Crystal	System	Method	Remark	EB(Si 2p3/2) (adsorbate-free surface E_vac = 0, calibrated to one experimental line) [eV]	Si 2p3/2 core-level shift with respect to the substrate line [eV]
bare β-Si3N4(10-10)	surface Si atom (bonded to 3 N, and to Cl of the adsorbate; 0.4 Å above the adsorbate-free surface's top heavy atom) beside reacted BCl3 (split into BCl2 (on N) and Cl (on Si)), coverage 0.76 per nm²	PBEsol ΔSCF on r²SCAN+rVV10 geometries	its lab check passed, but had no case like this; other products may be lower	107.84	0.56